Calculated properties

With r2SCAN, we obtain for La<sub>2</sub>AlWN<sub>5</sub> in P1, no. 1 a volumetric mass density of 6.69 g/cc, a formation energy ΔE<sub>cp</sub> relative to the most competing phases of 75 meV atom⁻¹ and a cohesive energy E<sub>c</sub> of 6.20 eV per atom.

With r2SCAN+rVV10, we obtain for PbSnS2 in R-3m a shear modulus of 34 GPa and an elastic modulus (E) of 85 GPa.